First-principles data

compound  space group  method  S-wave velocity of the polycrystalline material [km s⁻¹]  Debye temperature (elastic) [K]
orthorhombic ordered Ga0.5Al0.5As  #31  DFT-PBE  3.050  351.0